Simulation summary

formula & case & method & remark & result \\
\hline
gaseous AlCl2(NSi2H6) & NSi2H6: disilylamido & PBE0-D3(BJ) & - & coordination bond length Al-Cl, central atom to ligand 2.080 Å; coordination bond length Al-N, central atom to ligand 1.767 Å; IAO charge on the central Al 1.10 e; central-atom Al charge from Bader charge analysis 2.42 e \\
product complex for the gas-phase ligand-exchange reaction Al(CH₃)₂Cl + AlH₃ → AlH(CH₃)₂ + AlH₂Cl & calculated as a singlet & ωB97X-D3(BJ) & - & scissile Al–Cl bond distance 3.95 Å; Al-Cl Mayer bond order (bond broken by the reaction) 0.00; scissile Al–H bond distance 1.71 Å; Al-H Mayer bond order (bond broken by the reaction) 0.51; Al-H bond distance (bond that forms during the reaction) 1.77 Å; Mayer bond order (MBO) of the Al–H bond created during the reaction 0.42 \\
the product complex of the gas-phase ligand exchange ReCl5 + AlH3 → ReHCl4 + AlH2Cl & triplet & ωB97X-D3(BJ) & - & Al-Cl bond distance (bond that forms during the reaction) 2.09 Å; Mayer bond order (MBO) of the Al–Cl bond created during the reaction 1.20 \\
gaseous AlCl(NCO)⁺ & singlet, cation of: chloro(isocyanato)aluminium & ωB97X-D3(BJ) & - & distance between Al and Cl 1.994 Å; distance between Al and N 1.670 Å; θ(Cl–Al–N) 180 deg \\
gaseous AlCl2 & - & PBE0-D3(BJ) & - & coordination bond length Al-Cl, central atom to ligand 2.101 Å; IAO charge on the central Al 0.72 e; central-atom Al charge from Bader charge analysis 1.63 e \\
PtCl₂(CO)₂ + Al(CH₃)₃ → Pt(CH₃)Cl(CO)₂ + Al(CH₃)₂Cl TS (ligand exchange, gas phase) & reaction path with spin multiplicity 1 & ωB97X-D3(BJ) & - & forming Al–Cl bond length 2.32 Å; Mayer bond order between the bond-forming Al and Cl atoms 0.54 \\
the transition state of the gas-phase ligand exchange SiCl(CH3)3 + Al(CH3)3 → Si(CH3)4 + Al(CH3)2Cl & singlet path & ωB97X-D3(BJ) & - & forming Al–Cl bond length 2.27 Å; Mayer bond order between the bond-forming Al and Cl atoms 0.63 \\
gaseous AlClBr2⁻ & doublet, anion of: dibromochloroaluminium & ωB97X-D3(BJ) & - & distance between Al and Cl 2.184 Å; Al–Br distance (center to ligand) 2.359 Å; bond angle ∠(Br–Al–Br) 107 deg; smallest ∠(Br–Al–Cl) 107 deg; widest Br–Al–Cl angle 108 deg \\
gaseous AlCl(NH3)⁺ & doublet, cation of: amminechloroaluminium & ωB97X-D3(BJ) & - & distance between Al and Cl 2.054 Å; distance between Al and N 2.008 Å; θ(Cl–Al–N) 105 deg \\
gaseous AlCl2(Me-amd)⁻ & doublet, anion of: dichloro(N,N'-dimethylacetamidinato)aluminium & ωB97X-D3(BJ) & the ion is at best metastable & Al–Cl distance (center to ligand) 2.176 Å; Al–N distance (center to ligand) 1.833 Å; bond angle ∠(Cl–Al–Cl) 105 deg; smallest ∠(Cl–Al–N) 118 deg; widest Cl–Al–N angle 120 deg; bond angle ∠(N–Al–N) 75 deg \\
insertion channel of the gas-phase SiCl₂ + Al(CH₃)₂Cl reaction leading to Al(SiCl₃)(CH₃)₂ & - & ωB97X-D3(BJ) & - & length of the reacting Al–Cl bond in the first reactant 2.11 Å; Mayer bond order of the reacting Al-Cl bond in the first reactant 1.14; Hirshfeld stockholder charge of the first reactant's aluminum atom 0.58 e \\
gaseous AlClBr⁻ & singlet, anion of: bromochloroaluminium & ωB97X-D3(BJ) & - & distance between Al and Cl 2.262 Å; distance between Al and Br 2.463 Å; θ(Br–Al–Cl) 98 deg \\
product complex for the gas-phase ligand-exchange reaction MoCl₅ + Al(CH₃)₃ → Mo(CH₃)Cl₄ + Al(CH₃)₂Cl & spin multiplicity 2 & ωB97X-D3(BJ) & - & Al-Cl bond distance (bond that forms during the reaction) 2.27 Å; Mayer bond order (MBO) of the Al–Cl bond created during the reaction 0.65 \\
MoOCl₄ + AlH₃ → MoH(O)Cl₃ + AlH₂Cl TS (ligand exchange, gas phase) & step 2 of the 2-step singlet mechanism & ωB97X-V & - & Al-Cl bond distance (bond that forms during the reaction) 2.19 Å; Mayer bond order (MBO) of the Al–Cl bond created during the reaction 0.81 \\
gaseous AlCl2(Me-amd)⁺ & doublet, cation of: dichloro(N,N'-dimethylacetamidinato)aluminium & ωB97X-D3(BJ) & - & Al–Cl distance (center to ligand) 2.060 Å; Al–N distance (center to ligand) 1.984 Å; bond angle ∠(Cl–Al–Cl) 128 deg; smallest ∠(Cl–Al–N) 111 deg; widest Cl–Al–N angle 112 deg; bond angle ∠(N–Al–N) 65 deg \\
gaseous [AlCl2(OMe)]2 & - & PBE0-D3(BJ) & - & coordination bond length Al-Cl, central atom to ligand 2.091 Å; coordination bond length Al-O, central atom to ligand 1.816 Å; IAO charge on the central Al 1.15 e; central-atom Al charge from Bader charge analysis 2.48 e; distance between the two central atoms 2.745 Å \\